{"formula": "BN", "sg": "F-43m", "case": "30° Shockley partial, Burgers vector 1/6⟨112⟩, line along ⟨110⟩, glide plane (111), lowest core structure found, dipole array with cores 12 Å apart", "xc": "DFT-r2SCAN", "remark": "not checked against measurements; the cell has little or no gap, so it may not be converged", "shortest B-N bond (at the N core) [Å]": 1.47, "longest B-N bond (at the N core) [Å]": 1.68}